[r2SCAN] Ca2ZnAl (P4/mmm): L* = 79, CIELAB a* = -8, b* = -4, colour coordinate C* (CIELAB) = 9